Simulation summary

| compound | theory | remark | hole barrier [eV] |
|---|---|---|---|
| largely disordered Au3Lu electrode on HfO2, interfacial oxygen 4.5 nm⁻² | r2SCAN with HSE06 band edges | a learned potential made the glass; doubtful | 3.367 |
| crystalline Rh3Ti electrode on ZrO2, interfacial oxygen 4.5 nm⁻² | r2SCAN with HSE06 band edges | a learned potential made the glass; doubtful | 3.203 |
| Ca0.8Nb0.2O1.11N0.12 on top of 4H-SiC | r2SCAN with hybrid band edges | a learned potential made the glass | 2.392 |
| Y3Cr electrode on HfO2 | r2SCAN with HSE06 band edges | a learned potential made the glass; doubtful | 4.575 |
| AuPb electrode on HfSiO4 | r2SCAN with HSE06 band edges | a learned potential made the glass; doubtful | 4.516 |
| crystalline W3AlN4 electrode on ZrO2, interfacial oxygen 4.5 nm⁻² | r2SCAN with HSE06 band edges | a learned potential made the glass; doubtful | 3.824 |
| Ga0.9Ti0.1O1.55 on top of GaN | r2SCAN with hybrid band edges | a learned potential made the glass | 1.129 |
| Al electrode on HfSiO4 | r2SCAN with HSE06 band edges | a learned potential made the glass; doubtful | 4.87 |
| AlSb electrode on HfO2 | r2SCAN with HSE06 band edges | a learned potential made the glass; doubtful | 4.417 |
| crystalline Cr3Hf on amorphous HfO2 with 2 O/nm² between them | r2SCAN with HSE06 band edges | a learned potential made the glass; doubtful | 4.224 |
| Sc0.5Si0.5O1.27N0.32 on top of GaN | r2SCAN with hybrid band edges | a learned potential made the glass | 0.322 |
| InSn electrode on HfO2 | r2SCAN with HSE06 band edges | a learned potential made the glass; doubtful | 3.849 |
| crystalline HfTaC2 on amorphous ZrO2 | r2SCAN with HSE06 band edges | a learned potential made the glass; doubtful | 3.92 |
| Y0.8Sc0.2O1.09N0.27 on top of GaN | r2SCAN with hybrid band edges | a learned potential made the glass | -0.695 |
| crystalline TaZr electrode on HfSiO4, interfacial oxygen 7 nm⁻² | r2SCAN with HSE06 band edges | a learned potential made the glass; doubtful | 4.858 |
| crystalline AgMo electrode on HfSiO4, interfacial oxygen 4.5 nm⁻² | r2SCAN with HSE06 band edges | a learned potential made the glass; doubtful | 3.831 |